PBE+D3(BJ) predicts that trigonal Zn₆Bi₃BrCl₂ in P31m, trigonal has a density of states within about 0.4 eV of the Fermi level of 0.199 states/eV per atom.

DFT (LDA) gives gray tin (Sn) (at 0.5 GPa) a density of states within about 0.4 eV of the Fermi level of 0.074 states/eV per atom.

DFT-r2SCAN gives orthorhombic IrNi₅Cu₂Al₈ in Cmmm, orthorhombic (+1% biaxial strain in the (001) plane) a density of states within about 0.4 eV of the Fermi level of 0.350 states/eV per atom, an energy relative to the unstrained cell of 2.561 meV/atom and a mean in-plane stress, positive in tension of 3.289 GPa.

DFT (LDA) predicts that orthorhombic MnFe₂PtNi₈ in Pmm2, orthorhombic has a density of states within about 0.4 eV of the Fermi level of 1.009 states/eV per atom, a spin polarisation near the Fermi level of -28.45 % and a largest spin moment on one atom of 3.131 μB.